Relaxed structures from a DFT study of these cases:
- bis(cyclopentadienyl)dihydridomolybdenum adsorbed on a full inhibitor layer of aniline (bound by aniline → C6H6N* + ½ H2; 2.7 per nm²) on bare W(110)
- the reaction MoCp2H2 → MoH(C5H5)2* + H* (MoCp2H2 = bis(cyclopentadienyl)dihydridomolybdenum) at a full inhibitor layer of aniline (bound by aniline → C6H6N* + ½ H2; 2.7 per nm²) on bare W(110)
- the reaction MoCp2H2 → C10H11Mo* + H* (by C-H scission; MoCp2H2 = bis(cyclopentadienyl)dihydridomolybdenum) at a full inhibitor layer of aniline (bound by aniline → C6H6N* + ½ H2; 2.7 per nm²) on bare W(110)
- the reaction [C6H6N]* + MoCp2H2 → H* + [C6H6N]MoH(C5H5)2* (MoCp2H2 = bis(cyclopentadienyl)dihydridomolybdenum) at a full inhibitor layer of aniline (bound by aniline → C6H6N* + ½ H2; 2.7 per nm²) on bare W(110)
- bis(cyclopentadienyl)dihydridomolybdenum adsorbed on a full inhibitor layer of aniline (bound by aniline → C6H6N* + ½ H2; 2.7 per nm²), less one molecule per cell, on bare W(110)
- the reaction MoCp2H2 → MoH(C5H5)2* + H* (MoCp2H2 = bis(cyclopentadienyl)dihydridomolybdenum) at a full inhibitor layer of aniline (bound by aniline → C6H6N* + ½ H2; 2.7 per nm²), less one molecule per cell, on bare W(110)

They can include metastable forms and reference structures, such as a clean host or a free molecule. Learned potentials proposed many of the starting structures, and made any amorphous part.

A slab (C34H36MoN4W84), relaxed in r2SCAN+rVV10 with the first 42 atoms held:
159
Lattice="12.9382 0 0 -5.9863 11.47 0 0 0 30" pbc="T T F"
W 3.862 0.273 6
W 11.586 0.819 6
W 6.373 1.365 6
W 1.159 1.912 6
W 8.883 2.458 6
W 3.669 3.004 6
W -1.545 3.55 6
W 6.179 4.096 6
W 0.965 4.643 6
W 8.69 5.189 6
W 3.476 5.735 6
W -1.738 6.281 6
W 5.986 6.827 6
W 0.772 7.374 6
W 8.497 7.92 6
W 3.283 8.466 6
W -1.931 9.012 6
W 5.793 9.558 6
W 0.579 10.104 6
W -4.635 10.651 6
W 3.09 11.197 6
W 0 0 8.235
W 7.724 0.546 8.235
W 2.51 1.092 8.235
W 10.235 1.639 8.235
W 5.021 2.185 8.235
W -0.193 2.731 8.235
W 7.531 3.277 8.235
W 2.317 3.823 8.235
W 10.042 4.37 8.235
W 4.828 4.916 8.235
W -0.386 5.462 8.235
W 7.338 6.008 8.235
W 2.124 6.554 8.235
W -3.09 7.101 8.235
W 4.635 7.647 8.235
W -0.579 8.193 8.235
W 7.145 8.739 8.235
W 1.931 9.285 8.235
W -3.283 9.832 8.235
W 4.441 10.378 8.235
W -0.772 10.924 8.235
W 3.861 0.256 10.442
W -1.553 3.547 10.446
W 6.204 4.09 10.424
W 0.773 7.397 10.428
W 3.281 8.453 10.445
W 11.583 0.839 10.457
W 6.368 1.337 10.478
W 1.151 1.909 10.533
W 8.884 2.459 10.48
W 3.661 2.998 10.493
W 0.977 4.636 10.486
W 8.704 5.195 10.465
W 3.471 5.742 10.495
W -1.739 6.291 10.479
W 5.992 6.822 10.464
W 8.491 7.918 10.476
W -1.942 9.016 10.472
W 5.796 9.558 10.508
W 0.582 10.106 10.475
W -4.638 10.655 10.5
W 3.083 11.185 10.467
W -0.384 5.484 12.535
W 10.222 1.668 12.598
W 5.01 2.163 12.585
W 7.493 3.275 12.589
W 2.09 6.549 12.645
W -3.3 9.775 12.613
W 4.393 10.417 12.599
W 2.615 1.031 12.72
W -0.184 2.774 12.685
W 10.02 4.386 12.695
W 4.897 4.837 12.66
W 7.293 6.043 12.657
W -3.067 7.09 12.69
W 4.618 7.645 12.725
W -0.594 8.176 12.73
W 7.075 8.758 12.69
W 1.955 9.259 12.661
W -0.753 10.886 12.706
W 12.776 0.027 12.836
W 7.709 0.575 12.761
W 2.29 3.886 12.873
H 9.235 3.012 13.744
N 1.03 3.091 14.448
N 2.625 5.536 14.422
N 9.851 5.725 14.461
C 4.002 5.947 14.588
C -5.134 10.372 14.606
C -3.772 11.02 14.588
C 1.027 1.688 14.662
C 2.289 1.004 14.832
H 6.614 1.481 14.779
C 4.924 4.847 14.817
C 6.346 5.17 14.751
H 8.889 5.702 14.777
C 5.819 7.61 14.819
C 0.862 10.998 14.832
C 6.824 6.532 14.857
C 4.402 7.318 14.888
C -0.112 8.277 14.916
C 1.314 8.552 14.866
H 7.833 9.326 14.929
C -1.002 9.384 14.892
C 1.801 9.886 14.911
C -0.562 10.753 14.918
N 7.361 0.825 15.019
C -0.216 1.061 15.003
H -0.931 4.385 15.062
H 7.007 4.389 15.129
C 6.656 11.127 15.078
H 9.882 0.451 15.235
H -2.008 9.156 15.209
H -3.034 10.494 15.183
H 11.899 1.69 15.301
H 0.737 3.639 15.252
H 2.067 5.548 15.277
H 1.946 7.771 15.261
H 6.096 8.524 15.332
H 2.778 10.082 15.327
H 4.795 0.009 15.413
H 4.566 3.993 15.381
H -0.434 7.383 15.425
H 3.75 7.988 15.431
H 7.658 6.71 15.533
H 5.805 10.631 15.525
H 2.965 1.391 15.59
C -2.299 5.891 15.622
C -1.159 5.116 15.835
H 10.218 2.982 15.889
H 5.001 1.89 16.095
H 7.904 2.994 16.186
C 9.845 0.826 16.256
H -3.548 7.43 16.46
C 9.995 2.189 16.587
C -2.676 6.803 16.619
C 5.522 1.875 17.041
C -0.402 5.258 16.994
Mo 7.82 1.59 17.099
H 0.473 4.635 17.155
H 5.958 4.039 17.314
C 9.517 0.087 17.42
H 3.389 10.49 17.488
H -0.461 11.171 17.631
C 6.029 3.028 17.684
C 5.837 0.715 17.822
C -1.925 6.937 17.778
C 9.755 2.337 17.982
C -0.779 6.172 17.974
C 9.467 1.033 18.499
H 9.832 3.259 18.537
H -2.23 7.658 18.529
C 6.569 1.193 18.95
C 6.689 2.613 18.858
H -0.19 6.283 18.876
H 9.281 0.797 19.534
H 7.207 3.257 19.551
H 6.945 0.58 19.753

A slab (C34H36MoN4W84), relaxed in r2SCAN+rVV10 with the first 42 atoms held:
159
Lattice="12.9382 0 0 -5.9863 11.47 0 0 0 30" pbc="T T F"
W 3.862 0.273 6
W 11.586 0.819 6
W 6.373 1.365 6
W 1.159 1.912 6
W 8.883 2.458 6
W 3.669 3.004 6
W -1.545 3.55 6
W 6.179 4.096 6
W 0.965 4.643 6
W 8.69 5.189 6
W 3.476 5.735 6
W -1.738 6.281 6
W 5.986 6.827 6
W 0.772 7.374 6
W 8.497 7.92 6
W 3.283 8.466 6
W -1.931 9.012 6
W 5.793 9.558 6
W 0.579 10.104 6
W -4.635 10.651 6
W 3.09 11.197 6
W 0 0 8.235
W 7.724 0.546 8.235
W 2.51 1.092 8.235
W 10.235 1.639 8.235
W 5.021 2.185 8.235
W -0.193 2.731 8.235
W 7.531 3.277 8.235
W 2.317 3.823 8.235
W 10.042 4.37 8.235
W 4.828 4.916 8.235
W -0.386 5.462 8.235
W 7.338 6.008 8.235
W 2.124 6.554 8.235
W -3.09 7.101 8.235
W 4.635 7.647 8.235
W -0.579 8.193 8.235
W 7.145 8.739 8.235
W 1.931 9.285 8.235
W -3.283 9.832 8.235
W 4.441 10.378 8.235
W -0.772 10.924 8.235
W 3.863 0.262 10.439
W 6.21 4.093 10.424
W 0.766 7.403 10.429
W 3.291 8.457 10.443
W 0.58 10.118 10.445
W 11.582 0.835 10.475
W 6.365 1.347 10.468
W 1.15 1.906 10.544
W 8.886 2.463 10.485
W 3.659 2.992 10.507
W -1.552 3.553 10.454
W 0.973 4.635 10.493
W 8.702 5.201 10.466
W 3.461 5.741 10.486
W -1.748 6.283 10.466
W 5.99 6.824 10.46
W 8.492 7.919 10.48
W -1.93 9.017 10.468
W 5.799 9.562 10.519
W -4.636 10.659 10.497
W 3.094 11.185 10.47
W 10.23 1.7 12.614
W 5.04 2.143 12.606
W 7.513 3.295 12.587
W 4.884 4.822 12.625
W -0.368 5.526 12.551
W -0.597 8.195 12.614
W 1.933 9.245 12.646
W -3.271 9.786 12.617
W 4.388 10.426 12.641
W 7.784 0.6 12.748
W 2.628 1.019 12.736
W -0.172 2.79 12.698
W 10.033 4.416 12.722
W 7.306 6.037 12.67
W 2.096 6.555 12.65
W -3.056 7.123 12.677
W 4.631 7.615 12.721
W 7.076 8.756 12.685
W -0.707 10.928 12.705
W 12.803 0.02 12.853
W 2.269 3.871 12.881
H 10.949 3 13.791
N 2.616 5.534 14.412
N 1.021 3.015 14.478
N -2.993 5.775 14.457
C 0.233 9.48 14.498
C 6.317 5.017 14.644
C 4.006 5.885 14.573
C -5.107 10.303 14.606
C 2.518 10.399 14.597
C -3.739 10.942 14.586
C 1.033 1.602 14.681
C 2.317 0.931 14.849
C 4.885 4.742 14.77
C 6.852 6.36 14.844
C 5.877 7.473 14.821
H -0.403 8.623 14.821
C 1.663 9.221 14.761
H -0.572 4.84 14.948
H 9.013 5.774 14.853
C 4.448 7.239 14.884
H 7.865 9.245 14.891
H 3.57 10.28 14.922
C -0.353 10.799 14.905
C 7.94 0.256 14.96
H 6.936 4.186 14.978
C -0.199 0.965 15.067
H -2.984 10.365 15.127
C 6.691 11.037 15.119
H 11.891 1.578 15.348
H 0.716 3.537 15.298
H 2.058 5.599 15.259
H 6.194 8.371 15.338
C 6.565 0.336 15.353
H 4.54 3.891 15.352
H 3.804 7.916 15.434
H 1.926 8.405 15.427
H 8.611 0.925 15.48
C -2.11 6.214 15.465
H 5.835 10.523 15.538
H -1.272 10.754 15.487
H 2.994 1.317 15.608
C -0.836 5.664 15.617
H 7.639 6.465 15.594
H 8.428 3.116 15.652
N 6.18 1.345 16.17
H 5.169 1.378 16.246
H -3.492 7.672 16.228
C -2.513 7.22 16.357
C 0.003 6.094 16.642
C 8.419 3.182 16.733
H 0.966 5.619 16.797
H 10.155 1.908 17.238
H 6.624 4.432 17.194
C -1.664 7.662 17.359
H -0.204 10.389 17.385
C 7.454 3.842 17.546
C -0.397 7.102 17.51
C 9.328 2.521 17.565
H 2.428 10.332 17.744
H -1.995 8.444 18.033
Mo 7.152 1.636 18.067
C 0.32 10.857 18.205
H 5.663 2.362 18.303
H 0.262 7.438 18.302
C 1.72 10.86 18.365
C 8.962 2.797 18.918
C 7.804 3.618 18.921
C 5.717 0.18 19.211
H 4.663 0.373 19.326
C 7.988 0.171 19.536
H 9.494 2.461 19.792
H 7.325 4.057 19.78
H 8.963 0.299 19.974
C 6.756 0.676 20.06
H 6.619 1.252 20.96

A slab (C28H30MoN3W84), relaxed in r2SCAN+rVV10 with the first 42 atoms held:
146
Lattice="12.9382 0 0 -5.9863 11.47 0 0 0 25" pbc="T T F"
W 3.862 0.273 6
W 11.586 0.819 6
W 6.373 1.365 6
W 1.159 1.912 6
W 8.883 2.458 6
W 3.669 3.004 6
W -1.545 3.55 6
W 6.179 4.096 6
W 0.965 4.643 6
W 8.69 5.189 6
W 3.476 5.735 6
W -1.738 6.281 6
W 5.986 6.827 6
W 0.772 7.374 6
W 8.497 7.92 6
W 3.283 8.466 6
W -1.931 9.012 6
W 5.793 9.558 6
W 0.579 10.104 6
W -4.635 10.651 6
W 3.09 11.197 6
W 0 0 8.235
W 7.724 0.546 8.235
W 2.51 1.092 8.235
W 10.235 1.639 8.235
W 5.021 2.185 8.235
W -0.193 2.731 8.235
W 7.531 3.277 8.235
W 2.317 3.823 8.235
W 10.042 4.37 8.235
W 4.828 4.916 8.235
W -0.386 5.462 8.235
W 7.338 6.008 8.235
W 2.124 6.554 8.235
W -3.09 7.101 8.235
W 4.635 7.647 8.235
W -0.579 8.193 8.235
W 7.145 8.739 8.235
W 1.931 9.285 8.235
W -3.283 9.832 8.235
W 4.441 10.378 8.235
W -0.772 10.924 8.235
W 3.869 0.26 10.448
W 3.285 8.451 10.437
W 0.587 10.101 10.433
W 3.123 11.169 10.42
W 11.592 0.843 10.453
W 6.352 1.361 10.452
W 1.152 1.924 10.489
W 8.897 2.471 10.474
W 3.652 3.007 10.475
W -1.553 3.579 10.451
W 6.21 4.084 10.464
W 0.973 4.642 10.478
W 8.688 5.205 10.492
W 3.464 5.742 10.477
W -1.767 6.281 10.494
W 5.992 6.83 10.48
W 0.75 7.381 10.46
W 8.48 7.92 10.506
W -1.923 9.01 10.482
W 5.802 9.55 10.508
W -4.629 10.644 10.478
W 7.861 0.537 12.544
W 10.282 1.697 12.631
W 5.052 2.148 12.65
W -0.181 2.783 12.619
W 4.833 4.836 12.636
W 2.096 6.547 12.639
W 4.399 10.406 12.577
W 12.891 0.057 12.686
W 2.617 1.084 12.654
W 7.516 3.239 12.667
W -0.394 5.501 12.68
W 7.262 6.049 12.727
W 4.624 7.637 12.725
W -0.607 8.198 12.677
W 1.919 9.223 12.673
W -3.31 9.82 12.698
W -0.683 10.909 12.703
W 2.264 3.84 12.811
W 10.027 4.332 12.789
W -3.087 7.159 12.76
W 7.123 8.791 12.771
H 8.337 4.698 13.613
N 6.309 2.153 14.356
N 1.085 2.714 14.379
H -0.503 4.911 14.433
N 2.514 5.541 14.423
C 6.7 0.772 14.532
H -3.419 6.681 14.542
C 2.582 10.609 14.547
C 1.214 1.277 14.566
C 3.884 5.937 14.607
C 8.121 0.534 14.684
C 0.231 9.832 14.687
C 2.531 0.72 14.823
C 4.789 4.838 14.818
C 6.195 5.134 14.82
C 1.663 9.508 14.802
C -4.547 9.863 14.809
C -3.352 10.716 14.789
C -0.271 11.202 14.814
C 0.043 0.482 14.868
C 6.72 6.463 14.911
C 4.32 7.291 14.903
C 5.738 7.553 14.884
H 3.627 10.453 14.879
C 7.099 10.535 14.874
C 10.15 4.144 15.045
Mo -1.758 6.094 14.951
H -1.033 2.776 15.076
H -0.437 9.064 15.063
H 8.735 1.257 15.204
H 6.112 2.634 15.233
H 0.897 3.226 15.241
H 6.841 4.343 15.166
H 1.915 5.615 15.243
H 12.094 0.931 15.281
H 4.407 3.952 15.314
H 6.264 10.042 15.346
H -2.517 10.291 15.329
C 10.915 2.969 15.44
H 3.646 7.992 15.374
H 6.037 8.439 15.419
H -4.437 8.934 15.363
H 3.205 1.295 15.453
H 7.607 6.624 15.514
H 1.965 8.752 15.519
H -1.09 11.437 15.482
C 9.029 4.122 15.964
H 8.307 4.914 16.051
H 0.629 7.606 16.053
C -0.269 7.132 16.403
H -1.814 8.767 16.413
C 10.292 2.311 16.488
C -1.554 7.734 16.573
C 9.112 3.04 16.815
H 0.433 5.062 16.88
C -0.364 5.791 16.862
H 10.64 1.413 16.986
C -2.42 6.745 17.123
C -1.68 5.558 17.31
H -3.464 6.879 17.365
H 8.416 2.793 17.607
H -2.063 4.618 17.671

A slab (C28H30MoN3W84), relaxed in r2SCAN+rVV10 with the first 42 atoms held:
146
Lattice="12.9382 0 0 -5.9863 11.47 0 0 0 25" pbc="T T F"
W 3.862 0.273 6
W 11.586 0.819 6
W 6.373 1.365 6
W 1.159 1.912 6
W 8.883 2.458 6
W 3.669 3.004 6
W -1.545 3.55 6
W 6.179 4.096 6
W 0.965 4.643 6
W 8.69 5.189 6
W 3.476 5.735 6
W -1.738 6.281 6
W 5.986 6.827 6
W 0.772 7.374 6
W 8.497 7.92 6
W 3.283 8.466 6
W -1.931 9.012 6
W 5.793 9.558 6
W 0.579 10.104 6
W -4.635 10.651 6
W 3.09 11.197 6
W 0 0 8.235
W 7.724 0.546 8.235
W 2.51 1.092 8.235
W 10.235 1.639 8.235
W 5.021 2.185 8.235
W -0.193 2.731 8.235
W 7.531 3.277 8.235
W 2.317 3.823 8.235
W 10.042 4.37 8.235
W 4.828 4.916 8.235
W -0.386 5.462 8.235
W 7.338 6.008 8.235
W 2.124 6.554 8.235
W -3.09 7.101 8.235
W 4.635 7.647 8.235
W -0.579 8.193 8.235
W 7.145 8.739 8.235
W 1.931 9.285 8.235
W -3.283 9.832 8.235
W 4.441 10.378 8.235
W -0.772 10.924 8.235
W 8.662 5.189 10.426
W 3.289 8.445 10.443
W 0.594 10.096 10.431
W 3.13 11.174 10.424
W 3.868 0.258 10.46
W 11.595 0.859 10.474
W 6.355 1.362 10.454
W 1.156 1.924 10.481
W 8.893 2.469 10.481
W 3.647 3.015 10.463
W -1.554 3.577 10.477
W 6.196 4.08 10.458
W 0.957 4.636 10.52
W 3.455 5.744 10.488
W -1.762 6.278 10.487
W 5.996 6.832 10.471
W 0.748 7.371 10.464
W 8.492 7.933 10.496
W -1.917 9.026 10.47
W 5.803 9.551 10.509
W -4.629 10.646 10.475
W 7.862 0.535 12.536
W 2.592 1.114 12.596
W 5.046 2.135 12.639
W 4.857 4.84 12.616
W -3.11 7.157 12.603
W -0.597 8.223 12.62
W 4.428 10.415 12.573
W 12.894 0.039 12.679
W 10.253 1.728 12.688
W -0.142 2.801 12.75
W 7.482 3.259 12.703
W 9.898 4.433 12.673
W 7.333 6.004 12.667
W 2.106 6.54 12.656
W 4.658 7.621 12.742
W 1.953 9.213 12.661
W -3.284 9.819 12.735
W -0.672 10.901 12.715
W 2.305 3.828 12.834
W -0.459 5.458 12.796
W 7.126 8.798 12.79
H 11.414 2.47 14.11
H 9.849 5.276 14.339
N 6.332 2.089 14.354
N 1.245 2.634 14.447
N 2.741 5.529 14.387
H 0.209 6.316 14.352
C 6.708 0.694 14.512
C 4.117 5.916 14.578
C 2.572 10.488 14.613
C 8.132 0.424 14.681
C 1.353 1.201 14.651
C 0.206 9.753 14.7
C 2.604 0.554 14.838
C 5.032 4.812 14.795
C 6.458 5.104 14.821
C 5.959 7.538 14.804
C 1.632 9.412 14.826
C -4.563 9.772 14.846
C -0.272 11.135 14.822
C 0.136 0.454 14.852
C 6.938 6.442 14.88
C 4.521 7.282 14.878
C 7.108 10.498 14.874
C -3.325 10.552 14.871
Mo -1.926 4.032 14.98
H 3.605 10.314 14.956
H -0.456 9.001 15.13
H 3.421 1.135 15.248
H 8.739 1.118 15.231
H 6.073 2.547 15.23
H 7.119 4.343 15.219
H 2.169 5.609 15.229
C -0.504 5.774 15.233
H 12.227 0.974 15.263
H 0.928 3.114 15.287
H 4.637 3.94 15.307
H -2.121 7.359 15.27
H 7.865 6.625 15.413
H 6.255 8.408 15.368
H -4.518 8.838 15.397
H 6.247 10.055 15.353
H 3.877 7.927 15.467
H 1.893 8.571 15.46
H -2.53 10.104 15.456
H -1.069 11.372 15.517
C -1.302 6.886 15.802
H 8.333 2.856 15.852
H 10.45 1.212 16.1
C 9.283 3.108 16.288
H 1.183 4.696 16.342
C 0.494 5.528 16.307
C 10.411 2.245 16.408
C 9.632 4.348 16.879
H 9 5.22 16.951
C -0.795 7.269 17.014
C -1.495 2.942 17.088
C 0.32 6.424 17.327
H -0.531 2.545 17.367
C -1.987 4.241 17.371
H -1.18 8.059 17.646
H -1.445 5.026 17.865
H 0.879 6.44 18.254

A slab (C28H30MoN3W84), relaxed in r2SCAN+rVV10 with the first 42 atoms held:
146
Lattice="12.9382 0 0 -5.9863 11.47 0 0 0 25" pbc="T T F"
W 3.862 0.273 6
W 11.586 0.819 6
W 6.373 1.365 6
W 1.159 1.912 6
W 8.883 2.458 6
W 3.669 3.004 6
W -1.545 3.55 6
W 6.179 4.096 6
W 0.965 4.643 6
W 8.69 5.189 6
W 3.476 5.735 6
W -1.738 6.281 6
W 5.986 6.827 6
W 0.772 7.374 6
W 8.497 7.92 6
W 3.283 8.466 6
W -1.931 9.012 6
W 5.793 9.558 6
W 0.579 10.104 6
W -4.635 10.651 6
W 3.09 11.197 6
W 0 0 8.235
W 7.724 0.546 8.235
W 2.51 1.092 8.235
W 10.235 1.639 8.235
W 5.021 2.185 8.235
W -0.193 2.731 8.235
W 7.531 3.277 8.235
W 2.317 3.823 8.235
W 10.042 4.37 8.235
W 4.828 4.916 8.235
W -0.386 5.462 8.235
W 7.338 6.008 8.235
W 2.124 6.554 8.235
W -3.09 7.101 8.235
W 4.635 7.647 8.235
W -0.579 8.193 8.235
W 7.145 8.739 8.235
W 1.931 9.285 8.235
W -3.283 9.832 8.235
W 4.441 10.378 8.235
W -0.772 10.924 8.235
W 3.882 0.275 10.444
W 11.61 0.832 10.448
W 6.186 4.095 10.442
W 0.751 7.389 10.439
W 3.281 8.457 10.43
W 3.126 11.198 10.447
W 6.368 1.365 10.487
W 1.158 1.915 10.537
W 8.893 2.466 10.508
W 3.655 3.004 10.489
W -1.553 3.547 10.483
W 0.985 4.629 10.459
W 8.677 5.182 10.488
W 3.462 5.741 10.477
W -1.756 6.291 10.455
W 5.987 6.826 10.463
W 8.463 7.921 10.45
W -1.922 9.022 10.469
W 5.803 9.559 10.507
W 0.579 10.094 10.455
W -4.625 10.655 10.495
W 4.86 4.874 12.643
W -0.405 5.504 12.574
W 2.097 6.545 12.604
W -3.116 7.147 12.595
W 1.912 9.228 12.617
W -3.289 9.826 12.596
W 4.418 10.417 12.591
W 7.846 0.511 12.651
W 2.654 1.035 12.724
W 10.305 1.676 12.747
W 5.055 2.17 12.684
W -0.126 2.759 12.673
W 7.509 3.274 12.708
W 7.256 6.057 12.719
W 4.59 7.656 12.688
W 7.084 8.74 12.69
W -0.721 10.905 12.72
W 12.839 0.021 12.825
W 2.313 3.881 12.834
W 10.053 4.407 12.789
W -0.653 8.184 12.777
H 8.315 4.624 13.715
N 1.146 2.979 14.411
N 2.53 5.556 14.403
C 6.459 0.666 14.533
N 6.206 2.101 14.504
C 1.169 1.571 14.621
H 10.523 1.935 14.604
C 3.879 6.017 14.587
C -0.696 6.688 14.618
C -2.034 7.355 14.64
C -5.03 10.271 14.621
C 2.346 10.437 14.586
C -3.657 10.903 14.601
Mo 8.802 2.295 14.726
C -0.953 5.22 14.713
C -3.041 6.266 14.71
C 7.883 0.366 14.796
C 2.429 0.89 14.847
C 4.856 4.983 14.837
C 1.371 9.376 14.794
C -0.054 9.763 14.789
C -2.384 4.981 14.918
C 6.235 5.406 14.894
C 6.621 6.785 14.922
C 4.189 7.398 14.888
C 5.562 7.793 14.89
C -0.514 11.14 14.878
C -0.074 0.968 15.026
H 7.908 9.227 14.956
H 3.352 10.266 14.992
H -2.899 10.322 15.131
C 6.786 11.049 15.1
H 0.89 3.502 15.246
H 1.952 5.589 15.244
H 0.121 7.064 15.229
H -0.271 4.642 15.323
H 6.928 4.697 15.322
H 8.985 6.457 15.251
H 3.428 8.046 15.296
H -2.225 8.193 15.303
H 12.063 1.596 15.387
H 5.87 2.481 15.393
H 4.528 4.106 15.386
H 5.779 8.742 15.359
H -0.687 9.091 15.351
H 7.478 7.035 15.537
H 1.638 8.562 15.462
H 5.916 10.586 15.545
H -1.358 11.401 15.502
H 3.111 1.292 15.592
H 10.254 4.356 15.741
H 8.26 0.724 15.809
H 8.528 4.751 16.742
C 8.351 3.71 16.969
C 9.35 2.704 17.1
H 10.42 2.859 17.09
C 7.13 3.176 17.444
H 6.189 3.709 17.486
C 8.705 1.551 17.644
H 9.201 0.621 17.895
C 7.351 1.855 17.858
H 6.602 1.171 18.233
